Formula  System  Functional  Remark  IR intensity loss per cell (equivalent single line of the same peak height) [km/mol]
α-cristobalite SiO2(101) with 4.9 single silanols per nm²  loss peak (mostly the O-H stretch of OH bonded to Hf; the higher in wavenumber of 2 such) in the infrared difference spectrum (after less before, reacting groups only, field normal to the surface, 20 cm-1 line width) of the step Hf-O-H* + SiCl4 → Hf-O-SiCl3* + HCl (earlier: HfCl4 binds at O-H and loses Cl as HCl, then H2O replaces the grafted group's Cl with OH, releasing HCl (three times)), 1.6 nm² cell  r2SCAN+rVV10  not checked against measurements; the product may have lower forms  100
Si(111), with one H on each top Si atom  loss peak (mostly the Si-H stretch of SiH bonded to three Si) in the infrared difference spectrum (after less before, reacting groups only, field normal to the surface, 20 cm-1 line width) of the step Si-H* + MoO2Cl2 → Si-MoO2Cl* + HCl, 1.2 nm² cell  r2SCAN+rVV10  not checked against measurements; this method's intensities are noisy on Si and Ge, and weak ones by twofold or more; the product may have lower forms  63